Simulation summary

tetragonal NH4AgMoS4 (I-4), electrons in the conduction band | r²SCAN + SOC (remark: The undoped crystal's own electrons and holes change the coefficient by 10 μV/K or more up to 10¹⁸ per cm³ at 900 K, and the second set's often at heavier doping and lower temperature too. Those values hang on the gap, and on giving electrons and holes the same relaxation time. r2SCAN usually makes a gap too narrow. HSE06 gives these bands a gap of 2.02 eV) | peak relaxation-time-normalized power factor at room temperature with S at least 100 μV K⁻¹ in absolute value: 8.7 ×10¹⁰ W/(m K² s)
orthorhombic GaAl4P5 (Imm2) | r2SCAN | ε∞: 7.71 | ionic dielectric constant: 2.16 | refractive index n: 2.78 | n_max − n_min: 0.004 | normal-incidence reflectivity from ε∞: 0.221 | electronic polarizability: 33.8 Å³ per formula unit
orthorhombic YWO4 (Cmmm) | HSE06 | ε∞: 4.47 | refractive index n: 2.11 | n_max − n_min: 0.283 | normal-incidence reflectivity from ε∞: 0.128 | electronic polarizability: 10.0 Å³ per formula unit
NH4Ge3O4(BO4) (P-1), holes | HSE06 + SOC (remark: The holes are so heavy that they may hop rather than move in bands, which the calculation assumes) | Seebeck coefficient at 900 K and a carrier concentration of 1e+18 cm⁻³: 793 μV/K | Seebeck coefficient at 900 K and a carrier concentration of 1e+19 cm⁻³: 595 μV/K | Seebeck coefficient at 900 K and a carrier concentration of 1e+20 cm⁻³: 396 μV/K | Seebeck coefficient at 900 K and a carrier concentration of 1e+21 cm⁻³: 194 μV/K
TlDySe2 (R-3m) | r²SCAN+rVV10 | one-dimensional r.m.s. amplitude of vibration of thallium atoms at 298 K: 0.148 Å | one-dimensional r.m.s. amplitude of vibration of dysprosium atoms at 298 K: 0.093 Å | one-dimensional r.m.s. amplitude of vibration of selenium atoms at 298 K: 0.097 Å
Rb2O2H2SeCl4 (Cmc21), electrons | r²SCAN + SOC | (PF/τ)_max (300 K): 18 ×10¹⁰ W/(m K² s) | (PF/τ)_max (600 K): 28 ×10¹⁰ W/(m K² s) | (PF/τ)_max (900 K): 28 ×10¹⁰ W/(m K² s)
tetragonal Sr2SeO5 (I4mm) | r2SCAN | NN Se–O separation: 1.66 Å | NN Sr–O separation: 2.58 Å
trigonal Cd5Te4Se (P3m1), absolute temperature 300 K | r²SCAN+rVV10 | cubic anharmonic force as a percentage of the harmonic force at classical thermal displacements: 25 | percentage contribution of four-phonon processes to the scattering of heat-carrying phonons: 31 | percentage contribution of tunneling to thermal conductivity: 6
monoclinic NiPt3Si4 (P2_1/m) | r2SCAN | relative volume increase due to zero-point motion: 0.45 % of volume | V(300 K): 14.46 Å3/atom | theoretical density at a temperature of 300 K: 10.85 g/cm3 | static-lattice bulk modulus: 188 GPa | 0 K bulk modulus: 184 GPa | 300 K bulk modulus: 180 GPa
rhombohedral Li2BaCd2Ge2 (R-3m) | r²SCAN + SOC (remark: The undoped crystal's own electrons and holes change the coefficient by 10 μV/K or more up to 10²¹ per cm³ at 300 K, up to 10²¹ at 600 K and up to 10²¹ at 900 K, and the second set's often at heavier doping and lower temperature too. Those values, of which some even have their sign reversed, hang on the overlap, and on giving electrons and holes the same relaxation time. r2SCAN can close a real gap. HSE06 gives these bands no gap) | σ/τ (undoped, 300 K): 140 ×10¹⁸ per Ω m s | σ/τ (undoped, 600 K): 140 ×10¹⁸ per Ω m s | σ/τ (undoped, 900 K): 150 ×10¹⁸ per Ω m s
trigonal CaZrTeO6 (P-31c), hole carriers | HSE06 + SOC (remark: The holes are so heavy that they may hop rather than move in bands, which the calculation assumes) | Seebeck coefficient at 900 K and a carrier concentration of 1e+18 cm⁻³: 883 μV/K | Seebeck coefficient at 900 K and a carrier concentration of 1e+19 cm⁻³: 684 μV/K | Seebeck coefficient at 900 K and a carrier concentration of 1e+20 cm⁻³: 486 μV/K | Seebeck coefficient at 900 K and a carrier concentration of 1e+21 cm⁻³: 286 μV/K
monoclinic C8H6CdClN3O3S (P2_1), electrons in the conduction band | HSE06 + SOC (remark: The electrons are so heavy that they may hop rather than move in bands, which the calculation assumes) | Seebeck coefficient at room temperature and a carrier concentration of 1e+18 cm⁻³: -762 μV/K | Seebeck coefficient at room temperature and a carrier concentration of 1e+19 cm⁻³: -563 μV/K | Seebeck coefficient at room temperature and a carrier concentration of 1e+20 cm⁻³: -364 μV/K | Seebeck coefficient at room temperature and a carrier concentration of 1e+21 cm⁻³: -159 μV/K
trigonal GaSiTe3 (P-31m), hole carriers | HSE06 + SOC | (PF/τ)_max (300 K): 15 ×10¹⁰ W/(m K² s) | (PF/τ)_max (600 K): 33 ×10¹⁰ W/(m K² s) | (PF/τ)_max (900 K): 49 ×10¹⁰ W/(m K² s)
tetragonal MnO2 (I4/m), absolute temperature 300 K | r²SCAN+U | κph ∥ a: 36 W/m-K | LTC along the b-axis: 36 W/m-K | lattice part of the thermal conductivity along c: 110 W/m-K; vs experiment: thermal conductivity 0.65 W/(m K) (α, 300 K, n-type, hydrothermally synthesized sample)
Li4NCl (R-3m), holes | HSE06 + SOC | (PF/τ)_max (300 K): 17 ×10¹⁰ W/(m K² s) | (PF/τ)_max (600 K): 34 ×10¹⁰ W/(m K² s) | (PF/τ)_max (900 K): 48 ×10¹⁰ W/(m K² s)
tetragonal SrMn2P2 (I4/mmm), absolute temperature 600 K | r2SCAN | median heat-carrier MFP: 7.5 nm | median group velocity of heat-carrying phonons: 2.5 km/s | τ_median of heat-conducting phonons: 3.1 ps
hexagonal ScAlCO (P6_3mc) | r2SCAN | phonon-induced slope of Eg(T) at room temperature without thermal expansion: -0.17 meV/K | zero-point vibrational correction to the bandgap without lattice expansion: -202 meV | phonon-induced band gap shift at room temperature (fixed lattice, including zero-point motion): -222 meV
H-type La2Si2O7 (P-1) | r2SCAN | frequency of the most intense IR-active phonon: 935 cm-1 | infrared intensity IIR of the strongest IR-active phonon: 687 km/mol | IR intensity summed over all modes: 9191 km/mol | ωLO,max: 1060 cm-1
rhombohedral CaBiO3 (R3), absolute temperature 300 K | r2SCAN | κph ∥ a: 4.1 W/m-K | LTC along the b-axis: 4.1 W/m-K | lattice part of the thermal conductivity along c: 3.3 W/m-K
trigonal YMgCuP2 (P3m1) | r2SCAN | energy above hull (E_hull): 0.0 meV per atom | E_coh: 4.36 eV/atom | mass density: 4.19 g/cm3
NaGaTe2 (I4/mcm), at 300 K | r²SCAN+rVV10 | median heat-carrier MFP: 6.4 nm | median group velocity of heat-carrying phonons: 1.6 km/s | τ_median of heat-conducting phonons: 4.0 ps
rhombohedral Ca3N2 (R-3c), absolute temperature 300 K | r2SCAN | phonon frequency below which 50% of the heat is carried for a grain size of 100 nm: 106 cm-1 | phonon frequency below which 90% of the heat is carried for a grain size of 100 nm: 259 cm-1
orthorhombic Sr3As4 (Fdd2) | r²SCAN+rVV10 | excess energy of the non-polar reference phase over the polar crystal: 156 meV per atom
orthorhombic Mg2ZnO3 (Cmc2_1) | r2SCAN (remark: signs depend on the cell's orientation) | r33^el: 1.58 pm/V | r13^el: -0.48 pm/V | r23^el: -0.43 pm/V | r51^el: -0.47 pm/V | r42^el: -0.42 pm/V
rhombohedral ErAl3(BO3)4 (R32) | r2SCAN | O c-axis RMS displacement at 298 K: 0.079 Å | root-mean-square displacement of oxygen perpendicular to the c axis at 298 K: 0.067 Å
tetragonal La2HfN2Se2 (I4/mmm) | HSE06 + SOC | undoped a-axis Seebeck coefficient at 900 K: -230 μV/K | intrinsic Seebeck coefficient along the c axis at 900 K: 491 μV/K
rhombohedral Ba2CuO2F (R-3m) | r2SCAN | one-dimensional r.m.s. amplitude of vibration of barium atoms at 298 K: 0.126 Å | one-dimensional r.m.s. amplitude of vibration of copper atoms at 298 K: 0.138 Å | one-dimensional r.m.s. amplitude of vibration of oxygen atoms at 298 K: 0.138 Å | one-dimensional r.m.s. amplitude of vibration of fluorine atoms at 298 K: 0.168 Å
rhombohedral Mg2Al17 (R-3m) | r2SCAN | nearest-neighbour spacing d(Al–Al): 2.66 Å | NN Mg–Al separation: 3.06 Å
rhombohedral CuAl2Cr3Se8 (R3m), absolute temperature 600 K | r2SCAN | single-grain lattice thermal conductivity κl (a axis, 100 nm grain): 2.5 W/m-K | single-grain lattice thermal conductivity κl (b axis, 100 nm grain): 2.5 W/m-K | lattice contribution to the thermal conductivity along c within one grain of size 100 nm: 2.4 W/m-K
SrSnGeO5 (C2/c) | r2SCAN | centroid of the Sr-projected phonon DOS: 137 cm-1 | centroid of the Sn-projected phonon DOS: 212 cm-1 | centroid of the Ge-projected phonon DOS: 301 cm-1 | centroid of the O-projected phonon DOS: 451 cm-1
tetragonal Sr4GeS5 (I4) | r²SCAN+rVV10 | mean atomic volume: 26 Å3/atom
monoclinic La4TiO4Se4 (C2/m) | r2SCAN | energy above hull (E_hull): 17 meV per atom | E_coh: 6.20 eV/atom | mass density: 5.68 g/cm3